* gas-phase reaction Ru(EtCp)(dmpd) + NH3 → Ru(dmpd)(NH2) + EtCpH, dmpd: 2,4-dimethylpentadienyl: ωB97M(2)//PBE0-D3(BJ) (remark: not checked against measurements) reaction enthalpy ΔHr at T = 298 K 274.1 kJ/mol
* gas-phase reaction SiCl3(CH2CH2CH3) + Si(OH)3(Si(OH)3) → Si(OH)3(SiCl2(CH2CH2CH3)) + SiCl(OH)3, second reactant: a molecular model of an oxygen vacancy, which is an Si-Si bond; surface modeled: silica: r2SCAN-D4//ωB97X-D3(BJ) (remark: not checked against measurements) enthalpy change of the reaction at 298 K -18.1 kJ/mol
* gas-phase reaction Ba(OMe)2 → BaH(OMe) + HCHO: CCSD(T)//PBE0-D3(BJ) (remark: not checked against measurements) reaction enthalpy ΔHr at T = 298 K 248.3 kJ/mol
* gas-phase reaction In(vinyl)Cl2 → InHCl2 + C2H2: CCSD(T)//PBE0-D3(BJ) (remark: not checked against measurements) reaction enthalpy ΔHr at T = 298 K 160.2 kJ/mol